r2SCAN gives an O atom (bonded to 1 In, 1 Ga and 2 Zn; to 1 In, 2 Ga and 1 Zn without the defect; 2.34 Å from the defect) at an O vacancy holding one H (charge -1; as H on metal; the missing O was bonded to 1 In, 1 Ga and 2 Zn; nearest metals Zn at 1.9 Å, Zn at 2.1 Å, In at 2.7 Å, Ga at 2.7 Å and Zn at 3.1 Å) in glassy InGaZnO₄ (remark: not checked against measurements; a learned potential made the glass; metals trap two of the electrons, and in HSE06 such forms are almost never as stable as charge +1; without the cell's charged background, about 0.2 eV higher per unit of positive charge; with the core hole its sign may differ) an initial-state O 1s core-level binding energy shift relative to the O average in the defect-free film of -0.23 eV and an initial-state contribution to the O 1s binding energy shift, referenced to the same atom with no defect present of 0.01 eV.

r2SCAN gives an O atom (bonded to 2 In and 1 Ga; 3.95 Å from the defect) at an O vacancy holding two H (charge +2; as one H on metal and a hydroxyl; the missing O was bonded to 3 In and 1 Ga; nearest metals Ga at 1.7 Å, In at 2.3 Å, In at 2.6 Å, In at 2.9 Å and In at 3.3 Å) in amorphous 3:1:1 indium-gallium-zinc oxide (remark: not checked against measurements; a learned potential made the glass; without the cell's charged background, about 0.2 eV higher per unit of positive charge; with the core hole its sign may differ) an initial-state O 1s core-level binding energy shift relative to the O average in the defect-free film of 0.13 eV and an initial-state contribution to the O 1s binding energy shift, referenced to the same atom with no defect present of -0.03 eV.

r2SCAN predicts that an O atom (bonded to 4 In; 3.14 Å from the defect) at an O vacancy (charge 0; the missing O was bonded to 3 In; nearest metals In at 1.9 Å, In at 2.4 Å, In at 3.1 Å, In at 3.7 Å and In at 3.8 Å) in glassy In₂O₃ (remark: not checked against measurements; a learned potential made the glass; the structure isn't a minimum in HSE06; it may ionize in a larger cell; includes a lasting rearrangement of the glass; with the core hole its sign may differ) has an initial-state O 1s core-level binding energy shift relative to the O average in the defect-free film of 0.23 eV and an initial-state contribution to the O 1s binding energy shift, referenced to the same atom with no defect present of 0.19 eV.

r2SCAN gives an O atom (bonded to 3 In and 1 Zn; 2.93 Å from the defect) at an O vacancy (charge 0; the missing O was bonded to 3 In; nearest metals In at 1.4 Å, In at 2.1 Å, In at 2.4 Å, In at 3.3 Å and In at 3.3 Å) in amorphous In-Zn-O with In:Zn = 2:1 (remark: not checked against measurements; a learned potential made the glass; with the core hole its sign may differ) an initial-state O 1s core-level binding energy shift relative to the O average in the defect-free film of 0.63 eV and an initial-state contribution to the O 1s binding energy shift, referenced to the same atom with no defect present of -0.09 eV.

r2SCAN predicts that an O atom (bonded to 1 In and 2 Ga; 3.16 Å from the defect) at an O vacancy (charge +2; the missing O was bonded to 1 In and 2 Ga; nearest metals Ga at 1.9 Å, In at 2.5 Å, Ga at 2.7 Å, In at 3.4 Å and Ga at 3.5 Å) in amorphous In-Ga-O with In:Ga = 1:1 (remark: not checked against measurements; a learned potential made the glass; includes a lasting rearrangement of the glass; without the cell's charged background, about 0.2 eV higher per unit of positive charge; with the core hole its sign may differ) has an initial-state O 1s core-level binding energy shift relative to the O average in the defect-free film of -0.01 eV and an initial-state contribution to the O 1s binding energy shift, referenced to the same atom with no defect present of -0.15 eV.

r2SCAN gives an O atom (bonded to 1 In, 1 Ga and 1 Zn; 2.85 Å from the defect) at interstitial H (charge +1; as a hydroxyl; nearest metals Zn at 2.2 Å, Ga at 2.5 Å, In at 2.6 Å, In at 2.9 Å and In at 2.9 Å) in amorphous 3:1:2 indium-gallium-zinc oxide (remark: not checked against measurements; a learned potential made the glass; without the cell's charged background, about 0.2 eV higher per unit of positive charge; with the core hole its sign may differ) an initial-state O 1s core-level binding energy shift relative to the O average in the defect-free film of 0.29 eV and an initial-state contribution to the O 1s binding energy shift, referenced to the same atom with no defect present of 0.15 eV.

r2SCAN gives an O atom (bonded to 1 In, 2 Ga and 1 Zn; 2.84 Å from the defect) at interstitial H (charge -1; as H on metal; nearest metals Zn at 1.8 Å, In at 1.9 Å, Zn at 2.8 Å, Ga at 3.0 Å and Zn at 3.2 Å) in amorphous 1:2:1 indium-gallium-zinc oxide (remark: not checked against measurements; a learned potential made the glass; usually not the lowest form at this charge; includes a lasting rearrangement of the glass; without the cell's charged background, about 0.2 eV higher per unit of positive charge; with the core hole its sign may differ) an initial-state O 1s core-level binding energy shift relative to the O average in the defect-free film of 0.25 eV and an initial-state contribution to the O 1s binding energy shift, referenced to the same atom with no defect present of -0.10 eV.

r2SCAN predicts that an O atom (bonded to 1 Ga and 2 Zn; 3.71 Å from the defect) at interstitial H (charge +1; as a hydroxyl; nearest metals Ga at 2.3 Å, Zn at 2.4 Å, Zn at 2.5 Å, Zn at 2.6 Å and In at 3.1 Å) in amorphous 1:1:2 indium-gallium-zinc oxide (remark: not checked against measurements; a learned potential made the glass; without the cell's charged background, about 0.2 eV higher per unit of positive charge; with the core hole its sign may differ) has an initial-state O 1s core-level binding energy shift relative to the O average in the defect-free film of -0.51 eV and an initial-state contribution to the O 1s binding energy shift, referenced to the same atom with no defect present of 0.15 eV.

r2SCAN gives an O atom (bonded to 2 Ga; 3.23 Å from the defect) at an O vacancy holding one H (charge +1; as H on metal; the missing O was bonded to 3 Ga; nearest metals Ga at 1.7 Å, Ga at 1.8 Å, Ga at 2.2 Å, Ga at 3.5 Å and Ga at 3.5 Å) in amorphous Ga-Zn oxide (Ga:Zn = 5:1) (remark: not checked against measurements; a learned potential made the glass; without the cell's charged background, about 0.2 eV higher per unit of positive charge; with the core hole its sign may differ) an initial-state O 1s core-level binding energy shift relative to the O average in the defect-free film of -0.90 eV and an initial-state contribution to the O 1s binding energy shift, referenced to the same atom with no defect present of 0.01 eV.